DFT results

r²SCAN predicts that the (100) surface plane of RhIr₂Te₆ (space group C2/m) (10.0-Å-thick slab) has an E_vac − EF of 4.83 eV. GGA-PBEsol predicts that a (11-20) film of Ti2SnN (about 8 Å thick (on the ordered crystal's own axes)) has an E_vac − EF of 3.66 eV. r2SCAN+D3(BJ) gives a neutral Mg-on-Sn antisite (site 3 of 4) in a sheet of MgSn₄ZnO₆ (calculated in a cell of 36 atoms) (remark: doubtful) a CBM depth below vacuum of 2.60 eV. GGA-PBEsol gives Hf₂Zr₃C₂N₃ (space group I4/mmm) a DOS within ~0.2 eV of EF of 0.249 states/eV per atom.